DFT results

TPSS gives K4Ag2AsBi [Amm2] an electron band mass of 0.27 m_e.